Calculated properties

Task: estimate the HSE06 hybrid DFT result for a (211) slab of Sn2Ag3Ge3P6 (I-43m) (Ag termination above 2 Sn, from the bulk band edges).
Answer: electron affinity 4.64 eV

Q: What does HSE06 hybrid DFT give for a (001) slab of SbS2 (C2/m) (S termination above Sb, from the bulk band edges)?
A: The electron affinity is 3.71 eV.

Task: estimate the HSE06 hybrid DFT result for a (2-10) slab of W2CuLi2O8 (P-1) (O (out of CuO4) termination above LiO2, W, CuO3 (out of CuO4) and W, from the bulk band edges).
Answer: electron affinity 5.26 eV

Q: What does r2SCAN meta-GGA give for a (100) slab of V3AlO9 (C2/c) (half a plane of Al termination above O, from the bulk band edges)?
A: The electron affinity is 5.75 eV.

Task: estimate the HSE06 hybrid DFT result for a (10-10) slab of AlCa3Na3P4 (P63mc) (Ca termination above 2 Na, from the bulk band edges).
Answer: electron affinity 0.89 eV

Task: estimate the r2SCAN+rVV10 result for a (100) slab of BiMnBaF (P4/nmm) (BiMnBaF termination above BiMnBaF, from the bulk band edges).
Answer: electron affinity 2.43 eV

Task: estimate the r2SCAN meta-GGA result for the (100) surface of BaSi(PO4)2 (C2/m) (ending in O over O, from the bulk band edges).
Answer: electron affinity 3.01 eV

Task: estimate the HSE06 hybrid DFT result for a (110) slab of SnSr4Se5 (I4) (SnSe termination above SrSe, from the bulk band edges).
Answer: electron affinity 2.96 eV

Q: What does HSE06 hybrid DFT give for a (111) slab of Be2C (Fm-3m) (Be termination above C, from the bulk band edges)?
A: The electron affinity is 1.77 eV.

Q: What does HSE06 hybrid DFT give for a (100) slab of Ga3Ba3N5 (C2/c) (Ba termination above Ba and 2 N, from the bulk band edges)?
A: The electron affinity is -0.10 eV.

Task: estimate the HSE06 hybrid DFT result for the (001) surface of Ba2V2Te2O11 (P21/m) (ending in O over V, 2 O, O, BaO and 2 Te, from the bulk band edges).
Answer: electron affinity 4.21 eV

Q: What does r2SCAN meta-GGA give for a (001) slab of M'-type TaTmO4 (half a plane of O termination above half a plane of O and O, from the bulk band edges) (remark: 4f levels left out)?
A: The electron affinity is 3.45 eV.

Q: What does r2SCAN+U give for a (110) slab of VNbO4 (I41md) (2 O termination above NbV, from the bulk band edges)?
A: The electron affinity is 5.20 eV.

Q: What does HSE06 hybrid DFT give for a (100) slab of NaCl-type TmN (TmN termination above TmN, from the bulk band edges) (remark: 4f levels left out)?
A: The electron affinity is 2.85 eV.

Task: estimate the r2SCAN meta-GGA result for a (110) slab of tetragonal CdCu2GeSe4 (CdGeSe2 termination above Se, from the bulk band edges).
Answer: electron affinity 5.14 eV

Task: estimate the r2SCAN meta-GGA result for the (120) surface of Gd2WO6 (P212121) (ending in 2 O over O, from the bulk band edges).
Answer: electron affinity 3.21 eV

Task: estimate the r2SCAN meta-GGA result for a (100) slab of MgSrO2 (Pnma) (Mg (out of SrMg) termination above half a plane of O, Sr (out of SrMg), O, O, SrMg, 2 O, SrMg and O, from the bulk band edges).
Answer: electron affinity -0.47 eV

Q: What does HSE06 hybrid DFT give for a (001) slab of Na3K2SiP3 (Pnma) (Na termination above P, from the bulk band edges)?
A: The electron affinity is 2.03 eV.

Q: What does r2SCAN+rVV10 give for a (10-11) slab of Nb6LuCl18 (R-3) (Cl termination above Lu, from the bulk band edges)?
A: The electron affinity is 5.41 eV.

Task: estimate the r2SCAN+rVV10 result for the (001) surface of CsSnI3 (P4/mbm) (ending in half a plane of SnI2 over CsI, from the bulk band edges).
Answer: electron affinity 3.84 eV

Q: What does r2SCAN meta-GGA give for a (010) slab of SnPdAg2F8 (P-1) (Ag termination above F, from the bulk band edges)?
A: The electron affinity is 5.29 eV.

Task: estimate the HSE06 hybrid DFT result for a (100) slab of Zr3PbO7 (P21/m) (O termination above ZrO, from the bulk band edges).
Answer: electron affinity 2.14 eV

Q: What does HSE06 hybrid DFT give for a (001) slab of CuLuSrSe3 (Cmcm) (half a plane of SrCuSe termination above Se, from the bulk band edges)?
A: The electron affinity is 3.30 eV.

Q: What does HSE06 hybrid DFT give for a (001) slab of WBa4N4Cl2 (P21/m) (Ba termination above Cl, from the bulk band edges)?
A: The electron affinity is 0.05 eV.